At the r2SCAN ΔSCF on r2SCAN+rVV10 geometries level, a surface Zr atom (bonded to 6 O, and to Cl of the adsorbate; 1.3 Å below the adsorbate-free surface's top heavy atom; one of 4 alike) beside reacted SiHCl3 (split into Cl2HSi (on O and Zr) and Cl (on Zr)) on clean monoclinic ZrO2(-111) slab (θ = 0.75 nm⁻²) (remark: its lab check passed, but had no case like this; other products may be lower; less sure for a transition metal in a compound) shows a Zr 3d5/2 binding energy shift relative to the substrate peak of 0.09 eV, an initial-state term of ΔEB(Zr 3d5/2) relative to the substrate line of 0.08 eV and a final-state relaxation term in BE(Zr 3d5/2) − BE(substrate Zr 3d5/2) of 0.01 eV.